Computed values

| formula | method | result | experimental value |
|---|---|---|---|
| chalcopyrite cadmium silicon arsenide | r2SCAN | crystal density 5.03 g cm⁻³; decomposition energy (negative if stable) -48 meV/atom; cohesive energy of the solid 3.07 eV per atom | density 5.12 g/cm³ (chalcopyrite, 298 K, X-ray) |
| cubic GaP(110)/orthorhombic Sb$_{2}$S$_{3}$(100) heterointerface | r2SCAN+rVV10 with HSE06 band edges | hole barrier from GaP into Sb$_{2}$S$_{3}$ 0.720 eV; electron barrier from Sb$_{2}$S$_{3}$ into GaP 1.15 eV | - |
| monoclinic TiS$_{3}$(10-1)/trigonal HfSe$_{2}$(0001) interface | r2SCAN+rVV10 | separation work 0.305 J/m²; minimum interfacial distance 3.42 Å; interface dipole 0.0590 eV | - |
| hexagonal Zr(0001)/orthorhombic Cu$_{3}$Sn(100) interface | r2SCAN+rVV10 | separation work 3.24 J/m²; minimum interfacial distance 2.66 Å; work function of Zr minus that of Cu$_{3}$Sn -0.317 eV | - |